Crystal & Symmetry & System & Method & Remark & net magnetic moment μ [μ_B/atom] & experimental value \\
\hline
WTi2VO8 & Cmmm & - & PBEsol & not the ground state & 0.2 & - \\
Sc3Ir2Co & P-3m1 & - & HISS & - & 0.1 & - \\
Ti4VPd3 & P4/mmm & (110) surface, 10.2 Å film & LDA & - & 0.2 & - \\
Ag2Cl6MnPb & R-3 & - & PBEsol+SOC & - & 0.5 & - \\
AlFe3 & Immm & - & PBEsol & - & 1.4 & AlFe3 (Fm-3m): saturation moment per atom = 1.3 μB \\
HfCrAl4 & Pmma & - & PBEsol & - & 0.2 & - \\
NiPd3Zn2(010) surface & Cmmm & slab thickness = 6.3 Å & HSE06 & - & 0.2 & - \\
BaF8Sn2V & P-1 & - & PBEsol & - & 0.2 & - \\